Computed values

Formula & Functional & Shortest interatomic distance across the interface [Å] \\
\hline
cubic Sc2O3(110)/cubic C(110) & r²SCAN+rVV10 & 1.44 \\